The (100) face of VRhZn intermetallic [P4/nmm] (outermost layer VRhZn, subsurface VRhZn) was studied in r²SCAN, where its work function equals 4.22 eV.
The (11-20) surface of ScRh3Ga2 [P-3m1] (ending in ScRh3Ga2 over ScRh3Ga2) was studied in r²SCAN, where its tensile surface stress averaged over directions equals 3.7 N/m.